Relaxed structures from a DFT study of Si on W's site at the 1/2⟨111⟩ edge dislocation in W (Im-3m)

They can include metastable forms and reference structures, such as a clean host or a free molecule. Learned potentials proposed many of the starting structures, and made any amorphous part.

The defect in the dipole's cell (SiW608), relaxed in PBEsol with the first 428 atoms held:
609
Lattice="39.8148 0 0 0.4843 31.2347 -2.5757 0 0 7.7272" pbc="T T T"
W 19.298 15.622 -1.289
W 0.711 15.689 -1.291
W 3.355 15.82 -1.294
W 16.659 15.759 -1.286
W 6.01 15.929 -1.294
W 14.012 15.882 -1.284
W 8.679 15.984 -1.291
W 11.351 15.967 -1.287
W 0.592 20.234 -1.29
W 3.272 20.339 -1.292
W 16.762 20.297 -1.286
W 5.967 20.417 -1.292
W 11.377 20.444 -1.288
W 14.076 20.389 -1.286
W 8.672 20.455 -1.29
W 0.388 24.712 -1.285
W 3.152 24.807 -1.289
W 16.925 24.777 -1.291
W 5.909 24.88 -1.291
W 8.663 24.918 -1.29
W 11.415 24.911 -1.289
W 14.168 24.861 -1.289
W 19.92 29.047 -1.291
W 40.011 29.091 -1.287
W 3.028 29.21 -1.289
W 17.08 29.177 -1.29
W 5.849 29.31 -1.29
W 14.257 29.289 -1.29
W 8.653 29.368 -1.291
W 11.45 29.361 -1.29
W 5.374 9.097 -0.057
W 7.901 9.272 -0.063
W 0.574 0.068 -0.001
W 17.627 0.074 -0.002
W 3.426 0.197 -0.001
W 14.772 0.211 -0.003
W 6.273 0.311 -0.003
W 11.928 0.324 0
W 9.102 0.365 -0.002
W 26.237 4.12 -0.001
W 29.012 4.095 0
W 31.789 4.123 0.001
W 23.455 4.192 0
W 34.573 4.195 0
W 20.657 4.295 0.002
W 37.372 4.295 -0.003
W 0.37 4.408 -0.006
W 17.84 4.415 0.005
W 3.21 4.536 -0.01
W 14.991 4.553 0.006
W 6.105 4.687 -0.01
W 12.079 4.715 -0.001
W 9.093 4.819 0
W 23.569 8.638 -0.002
W 26.292 8.576 -0.002
W 29.019 8.553 -0.001
W 31.748 8.574 0.001
W 34.474 8.634 0.002
W 20.855 8.729 0.001
W 37.193 8.722 -0.002
W 18.154 8.838 0.008
W 39.901 8.827 -0.008
W 2.76 8.949 -0.023
W 15.489 8.968 0.026
W 10.375 9.293 0.041
W 37.052 13.234 0.002
W 21.007 13.252 -0.003
W 18.364 13.384 -0.001
W 39.701 13.363 0
W 2.523 13.502 -0.004
W 15.731 13.528 0.002
W 5.157 13.643 -0.005
W 7.801 13.742 -0.004
W 13.098 13.666 0.002
W 10.452 13.753 0
W 18.472 17.949 0.001
W 39.592 17.923 -0.003
W 2.43 18.047 -0.005
W 5.097 18.148 -0.005
W 15.82 18.071 0.002
W 7.779 18.21 -0.003
W 10.468 18.217 0
W 13.151 18.166 0.002
W 2.308 22.552 -0.002
W 5.031 22.632 -0.004
W 15.933 22.578 -0.001
W 7.758 22.681 -0.003
W 10.486 22.687 -0.001
W 13.212 22.651 0
W 18.875 26.91 -0.005
W 39.164 26.873 0.003
W 2.158 26.983 0
W 16.072 27.02 -0.002
W 4.952 27.076 -0.002
W 7.733 27.134 -0.003
W 10.508 27.145 -0.002
W 13.285 27.104 -0.001
W 21.919 31.124 0
W 36.119 31.087 -0.002
W 38.972 31.217 -0.001
W 12.895 9.13 0.063
W 7.845 6.914 1.249
W 25.276 1.925 1.288
W 28.078 1.872 1.288
W 30.875 1.887 1.288
W 22.458 2.027 1.288
W 33.685 1.962 1.288
W 36.509 2.071 1.286
W 19.623 2.152 1.289
W 39.346 2.193 1.285
W 2.385 2.325 1.284
W 16.77 2.29 1.288
W 13.895 2.44 1.286
W 5.261 2.468 1.286
W 8.141 2.579 1.282
W 11.014 2.568 1.288
W 28.098 6.325 1.287
W 30.85 6.332 1.288
W 22.591 6.436 1.289
W 25.346 6.362 1.287
W 33.605 6.383 1.288
W 19.829 6.534 1.292
W 36.365 6.465 1.286
W 17.058 6.646 1.3
W 39.13 6.564 1.281
W 2.091 6.674 1.271
W 4.908 6.789 1.259
W 14.248 6.765 1.31
W 11.331 6.902 1.325
W 25.418 10.831 1.284
W 28.12 10.79 1.286
W 30.826 10.796 1.288
W 33.528 10.847 1.29
W 22.728 10.913 1.284
W 36.219 10.936 1.29
W 20.054 11.022 1.287
W 38.894 11.047 1.287
W 17.401 11.149 1.293
W 1.731 11.175 1.279
W 4.355 11.326 1.27
W 14.775 11.3 1.302
W 6.958 11.479 1.267
W 9.565 11.543 1.288
W 12.173 11.461 1.306
W 38.766 15.598 1.287
W 1.592 15.734 1.284
W 17.539 15.714 1.289
W 14.896 15.844 1.292
W 4.239 15.86 1.281
W 12.24 15.945 1.29
W 6.899 15.955 1.283
W 9.57 15.986 1.287
W 1.483 20.271 1.284
W 17.653 20.261 1.288
W 4.169 20.369 1.283
W 6.868 20.435 1.285
W 12.278 20.431 1.289
W 14.973 20.361 1.29
W 9.574 20.457 1.287
W 1.309 24.746 1.289
W 17.845 24.745 1.283
W 4.072 24.835 1.286
W 15.086 24.836 1.286
W 6.828 24.898 1.285
W 9.58 24.921 1.286
W 12.332 24.899 1.287
W 38.115 29.006 1.289
W 1.141 29.131 1.288
W 18.025 29.135 1.285
W 3.97 29.246 1.286
W 6.786 29.336 1.285
W 12.383 29.343 1.285
W 15.196 29.255 1.286
W 9.586 29.374 1.285
W 3.644 8.994 2.544
W 6.228 9.16 2.504
W 8.746 9.3 2.54
W 18.579 0.028 2.575
W 1.525 0.112 2.575
W 4.377 0.238 2.574
W 15.724 0.166 2.573
W 7.218 0.338 2.571
W 12.874 0.291 2.574
W 10.042 0.362 2.574
W 27.163 4.106 2.575
W 29.937 4.099 2.576
W 32.716 4.143 2.576
W 24.384 4.164 2.575
W 35.505 4.226 2.575
W 21.591 4.258 2.577
W 38.308 4.331 2.572
W 1.313 4.449 2.568
W 18.781 4.373 2.579
W 15.946 4.505 2.583
W 4.167 4.583 2.566
W 7.089 4.737 2.574
W 13.058 4.661 2.581
W 10.076 4.81 2.566
W 24.476 8.614 2.573
W 27.2 8.563 2.574
W 29.928 8.555 2.576
W 32.656 8.59 2.577
W 21.758 8.696 2.575
W 35.381 8.661 2.577
W 19.052 8.8 2.581
W 38.098 8.755 2.572
W 0.982 8.865 2.564
W 16.375 8.921 2.593
W 13.754 9.07 2.625
W 11.222 9.255 2.642
W 21.891 13.211 2.572
W 19.244 13.339 2.574
W 37.936 13.276 2.577
W 0.766 13.408 2.574
W 16.608 13.479 2.577
W 3.401 13.55 2.571
W 13.976 13.623 2.578
W 6.037 13.683 2.571
W 11.336 13.732 2.577
W 8.685 13.758 2.573
W 0.66 17.966 2.572
W 16.705 18.033 2.577
W 3.317 18.084 2.57
W 14.043 18.138 2.578
W 5.99 18.174 2.571
W 8.675 18.219 2.573
W 11.364 18.205 2.576
W 0.498 22.487 2.577
W 16.838 22.548 2.574
W 3.215 22.581 2.572
W 14.12 22.63 2.576
W 5.939 22.653 2.572
W 8.667 22.688 2.573
W 11.395 22.68 2.575
W 40.102 26.911 2.577
W 3.09 27.016 2.574
W 17.005 26.986 2.572
W 5.88 27.1 2.573
W 8.658 27.144 2.573
W 11.433 27.137 2.574
W 14.212 27.08 2.574
W 22.871 31.078 2.576
W 37.07 31.13 2.574
W 20.015 31.216 2.575
W 3.022 6.712 3.841
W 5.87 6.835 3.829
W 5.223 11.382 3.842
W 7.826 11.514 3.846
W 26.212 1.9 3.864
W 29.01 1.869 3.864
W 31.81 1.906 3.864
W 23.399 1.989 3.863
W 34.625 1.996 3.863
W 20.57 2.109 3.864
W 37.454 2.111 3.861
W 0.48 2.236 3.86
W 17.724 2.243 3.864
W 3.342 2.372 3.86
W 14.856 2.39 3.862
W 6.223 2.512 3.862
W 11.973 2.532 3.86
W 9.099 2.584 3.859
W 26.263 6.345 3.862
W 29.015 6.322 3.863
W 31.768 6.345 3.864
W 23.51 6.408 3.863
W 34.524 6.407 3.863
W 20.75 6.499 3.866
W 37.286 6.497 3.86
W 0.238 6.599 3.854
W 17.984 6.607 3.872
W 15.193 6.724 3.884
W 8.96 6.919 3.85
W 12.319 6.864 3.899
W 26.318 10.813 3.861
W 29.022 10.786 3.862
W 31.728 10.808 3.864
W 23.624 10.882 3.859
W 34.427 10.874 3.866
W 20.943 10.983 3.861
W 37.113 10.971 3.865
W 18.283 11.105 3.866
W 39.78 11.088 3.86
W 2.609 11.222 3.852
W 15.648 11.246 3.874
W 13.041 11.413 3.883
W 10.437 11.53 3.874
W 39.646 15.643 3.862
W 18.419 15.668 3.863
W 2.473 15.778 3.858
W 15.778 15.802 3.867
W 5.124 15.897 3.857
W 13.127 15.916 3.867
W 7.788 15.974 3.86
W 10.46 15.981 3.864
W 2.377 20.306 3.859
W 15.868 20.331 3.865
W 5.068 20.395 3.859
W 7.77 20.447 3.861
W 13.178 20.412 3.865
W 10.476 20.453 3.863
W 2.231 24.778 3.863
W 16.005 24.808 3.861
W 4.99 24.859 3.861
W 7.746 24.911 3.861
W 10.498 24.919 3.862
W 13.25 24.882 3.862
W 39.063 29.049 3.864
W 18.971 29.092 3.86
W 2.086 29.171 3.863
W 16.137 29.217 3.861
W 4.91 29.28 3.861
W 13.319 29.319 3.861
W 7.72 29.356 3.861
W 10.518 29.371 3.861
W 16.676 0.12 5.149
W 5.325 0.277 5.149
W 13.822 0.253 5.149
W 8.161 0.356 5.148
W 36.438 4.259 5.149
W 39.246 4.369 5.146
W 2.259 4.491 5.142
W 5.133 4.634 5.141
W 11.078 4.768 5.137
W 25.384 8.593 5.149
W 39.001 8.79 5.146
W 1.873 8.905 5.135
W 4.513 9.043 5.108
W 7.064 9.223 5.073
W 20.125 13.295 5.148
W 1.645 13.455 5.149
W 4.278 13.598 5.146
W 6.918 13.717 5.147
W 1.544 18.008 5.147
W 4.206 18.118 5.146
W 6.884 18.195 5.147
W 17.742 22.515 5.148
W 4.122 22.608 5.147
W 6.848 22.669 5.148
W 17.939 26.949 5.147
W 6.806 27.119 5.148
W 9.583 27.148 5.149
W 15.141 27.052 5.149
W 39.438 0.025 5.15
W 2.475 0.155 5.151
W 10.984 0.347 5.151
W 25.311 4.14 5.151
W 28.088 4.098 5.151
W 30.863 4.108 5.152
W 22.524 4.224 5.152
W 33.644 4.167 5.151
W 19.72 4.334 5.154
W 16.896 4.459 5.158
W 14.028 4.606 5.156
W 8.095 4.783 5.159
W 28.11 8.556 5.15
W 30.838 8.562 5.152
W 33.565 8.611 5.153
W 22.663 8.666 5.15
W 36.287 8.69 5.151
W 19.952 8.763 5.154
W 17.263 8.878 5.163
W 14.616 9.017 5.187
W 12.057 9.2 5.225
W 9.556 9.3 5.156
W 36.167 13.195 5.154
W 38.819 13.319 5.152
W 17.486 13.431 5.151
W 14.854 13.577 5.154
W 12.218 13.703 5.154
W 9.568 13.762 5.15
W 17.589 17.992 5.153
W 14.932 18.106 5.154
W 9.572 18.221 5.15
W 12.259 18.189 5.153
W 1.403 22.52 5.151
W 15.027 22.606 5.151
W 9.577 22.69 5.15
W 12.304 22.668 5.151
W 1.223 26.947 5.152
W 4.022 27.047 5.15
W 12.358 27.123 5.15
W 35.168 31.045 5.15
W 20.968 31.17 5.151
W 38.021 31.173 5.15
W 27.145 1.883 6.44
W 29.943 1.875 6.44
W 32.746 1.932 6.439
W 24.338 1.955 6.439
W 35.567 2.032 6.438
W 21.515 2.067 6.44
W 18.675 2.197 6.44
W 38.399 2.151 6.436
W 1.431 2.28 6.436
W 15.814 2.339 6.439
W 4.301 2.42 6.437
W 12.933 2.49 6.436
W 7.182 2.55 6.436
W 10.057 2.582 6.439
W 27.181 6.332 6.438
W 29.933 6.325 6.439
W 24.428 6.383 6.439
W 32.686 6.362 6.44
W 35.444 6.435 6.438
W 21.671 6.467 6.441
W 38.208 6.53 6.435
W 1.163 6.636 6.426
W 18.907 6.569 6.446
W 3.961 6.749 6.413
W 6.849 6.882 6.393
W 27.219 10.799 6.437
W 29.924 10.788 6.439
W 32.629 10.825 6.441
W 21.835 10.947 6.436
W 24.52 10.855 6.435
W 35.324 10.903 6.442
W 38.005 11.008 6.439
W 0.849 11.131 6.433
W 19.167 11.063 6.44
W 16.523 11.196 6.447
W 3.483 11.273 6.424
W 6.089 11.435 6.417
W 8.694 11.537 6.429
W 16.128 6.685 6.456
W 13.293 6.811 6.466
W 10.273 6.922 6.451
W 13.906 11.357 6.457
W 11.304 11.501 6.455
W 29.899 19.71 -1.271
W 27.305 19.754 -1.302
W 32.498 19.82 -1.261
W 24.696 19.893 -1.31
W 35.105 19.978 -1.272
W 22.08 20.053 -1.298
W 37.743 20.113 -1.283
W 19.431 20.182 -1.291
W 28.373 24.25 -1.27
W 25.318 24.429 -1.317
W 31.754 24.365 -1.254
W 34.63 24.492 -1.262
W 22.475 24.558 -1.305
W 37.43 24.606 -1.277
W 19.692 24.674 -1.297
W 28.541 28.65 -1.291
W 25.667 28.75 -1.288
W 31.408 28.686 -1.286
W 34.291 28.821 -1.288
W 22.784 28.902 -1.289
W 37.162 28.961 -1.287
W 26.59 22.067 -0.084
W 29.024 13.024 -0.001
W 31.712 13.05 0.001
W 23.665 13.14 -0.005
W 26.338 13.057 -0.003
W 34.389 13.127 0.003
W 26.379 17.541 -0.006
W 29.028 17.481 -0.001
W 31.678 17.528 0.004
W 23.745 17.673 -0.006
W 34.314 17.652 0.005
W 21.113 17.816 -0.002
W 36.949 17.79 0.002
Si 29.034 21.887 -0.014
W 24.005 22.23 -0.041
W 34.055 22.203 0.045
W 36.714 22.339 0.015
W 21.341 22.367 -0.015
W 18.649 22.48 -0.006
W 39.406 22.451 0.005
W 30.498 26.444 -0.01
W 27.526 26.459 0.008
W 24.577 26.634 -0.006
W 33.456 26.607 0.007
W 21.704 26.784 -0.008
W 36.333 26.75 0.007
W 27.612 30.892 -0.002
W 30.433 30.883 0.002
W 24.775 30.988 0
W 33.267 30.963 0
W 31.474 22.045 0.086
W 25.471 15.332 1.283
W 28.135 15.264 1.286
W 30.808 15.271 1.29
W 33.471 15.35 1.292
W 22.819 15.444 1.283
W 36.122 15.467 1.29
W 20.179 15.577 1.286
W 28.162 19.718 1.269
W 30.756 19.738 1.301
W 25.563 19.84 1.261
W 33.365 19.869 1.309
W 22.956 20.005 1.272
W 35.98 20.026 1.298
W 20.316 20.141 1.282
W 38.629 20.155 1.29
W 29.609 24.246 1.261
W 26.277 24.383 1.258
W 32.711 24.405 1.32
W 23.409 24.518 1.264
W 35.567 24.53 1.307
W 20.615 24.637 1.276
W 38.354 24.643 1.296
W 29.495 28.646 1.291
W 26.629 28.704 1.287
W 32.368 28.727 1.287
W 23.744 28.853 1.288
W 35.251 28.869 1.288
W 20.873 29 1.285
W 27.394 21.987 2.482
W 24.858 22.177 2.523
W 27.232 13.04 2.573
W 29.92 13.025 2.576
W 24.553 13.105 2.571
W 32.606 13.07 2.578
W 35.278 13.16 2.578
W 27.262 17.516 2.57
W 29.913 17.487 2.578
W 24.623 17.627 2.569
W 32.553 17.57 2.579
W 35.192 17.697 2.579
W 21.991 17.769 2.572
W 37.828 17.836 2.576
W 19.354 17.906 2.576
W 29.853 21.935 2.607
W 22.232 22.325 2.551
W 34.941 22.252 2.605
W 19.547 22.444 2.57
W 37.608 22.378 2.587
W 28.522 26.412 2.575
W 31.486 26.49 2.57
W 25.545 26.581 2.573
W 22.655 26.738 2.568
W 34.42 26.657 2.581
W 37.28 26.793 2.582
W 19.816 26.87 2.57
W 28.552 30.878 2.576
W 31.375 30.901 2.578
W 25.723 30.95 2.575
W 34.217 31.002 2.575
W 32.356 22.081 2.654
W 26.424 19.784 3.837
W 23.826 19.949 3.845
W 27.281 24.33 3.831
W 24.357 24.477 3.839
W 21.544 24.598 3.848
W 26.355 15.3 3.86
W 29.026 15.262 3.863
W 31.698 15.29 3.866
W 23.701 15.404 3.858
W 34.356 15.386 3.868
W 21.058 15.532 3.86
W 37.004 15.51 3.865
W 29.03 19.697 3.862
W 31.636 19.769 3.89
W 34.235 19.922 3.883
W 21.199 20.097 3.855
W 36.86 20.07 3.872
W 18.544 20.223 3.863
W 39.515 20.195 3.863
W 30.738 24.316 3.897
W 33.678 24.453 3.89
W 36.5 24.568 3.88
W 18.769 24.71 3.857
W 39.279 24.677 3.869
W 27.587 28.668 3.861
W 30.45 28.658 3.867
W 24.707 28.799 3.865
W 33.328 28.772 3.861
W 36.207 28.916 3.864
W 21.828 28.952 3.862
W 28.129 13.028 5.15
W 25.445 13.079 5.147
W 22.777 13.174 5.147
W 28.143 17.491 5.148
W 25.505 17.587 5.147
W 22.869 17.72 5.147
W 28.213 21.938 5.105
W 25.708 22.11 5.078
W 23.116 22.279 5.124
W 20.447 22.407 5.14
W 23.613 26.687 5.146
W 20.758 26.828 5.145
W 26.67 30.916 5.15
W 30.817 13.035 5.152
W 33.5 13.094 5.155
W 30.794 17.507 5.156
W 33.435 17.608 5.157
W 36.07 17.744 5.155
W 20.234 17.861 5.151
W 38.709 17.88 5.15
W 30.67 21.972 5.244
W 33.203 22.151 5.209
W 35.823 22.297 5.177
W 38.508 22.415 5.157
W 29.506 26.404 5.154
W 26.54 26.511 5.155
W 32.486 26.557 5.153
W 35.381 26.706 5.159
W 38.223 26.833 5.156
W 29.494 30.874 5.151
W 32.321 30.93 5.153
W 23.824 31.031 5.152
W 27.246 15.278 6.435
W 29.917 15.262 6.439
W 32.584 15.32 6.442
W 24.585 15.365 6.434
W 35.24 15.425 6.443
W 21.938 15.488 6.435
W 37.884 15.555 6.44
